Calculated properties

Compound & Theory & Remark & Nearest-neighbor S distance at the lowest-energy site [angstrom] & z$_{ad}$ − z$_{top}$(clean) at the lowest-energy site [angstrom] & Bader charge at the most stable site [e] & Adatom local spin magnetic moment, magnitude, by Hirshfeld analysis at the energetically most favorable site [μ_B] \\
\hline
Ru/Cu(111) (single Ru adatom, 0.25 ML S) & r2SCAN+rVV10 & functionals disagree on its spin; the added element's arrangement is assumed & 2.30 & 0.31 & 0.51 & 1.20 \\